DFT-r2SCAN run on Hf2Zr2Pd [C2/m, monoclinic] finished: formation energy = -0.24 eV per atom
r²SCAN+rVV10 run on KZnAsSe3 [P21/m, monoclinic] finished: formation energy = -0.71 eV per atom